* ZnSiO$_3$ (C2/m): DFT (PBEsol) theoretical band gap 2.6 eV
* MoS2, sheet: rev-vdW-DF2 ionization energy 6.1 eV
* W$_2$VCrN$_4$ (P2/m), 1:1 superlattice: PET-OMat-S (machine-learned potential) volume 9 Å³ per atom
* ordered Mg$_{0.5}$Cd$_{0.5}$Te (P$\bar{4}$m2): rSCAN (remark: doubtful: it includes the strain energy of another functional's geometry) formation energy -0.8 eV per atom